{"compound": "adsorbed CCHCO on Ir(211)", "method": "rev-vdW-DF2", "shortest interfacial C–Ir bond, adsorbate C to surface Ir [Å]": 2.02, "longest intra-adsorbate C-C bond length [Å]": 1.48, "C-H bond length of the adsorbed species [Å]": 1.10, "C-O bond length of the adsorbed species [Å]": 1.21}